Computed values

Formula & Space group & Functional & Remark & Formation energy referenced to the R-3m phases of GaS and InS [meV atom⁻¹] \\
\hline
InGaS$_2$ & No. 12 & PBEsol+D3 & doubtful: it includes the strain energy of another functional's geometry & 11.57 \\